Compound & Space group & System & Method & Result \\
\hline
orthorhombic GePb2C2Sn & Imm2 & - & DFT-PBE & density of states N(E) averaged over approximately EF ± 0.2 eV 0.110 states/eV per atom \\
tetragonal titanium iridium oxide (TiIrO4) & I-4m2 & +1% uniaxial strain along [110] & DFT-PBE & density of states N(E) averaged over approximately EF ± 0.2 eV 0.610 states/eV per atom; strain energy per atom 0.571 meV/atom; tension-positive uniaxial stress 1.450 GPa \\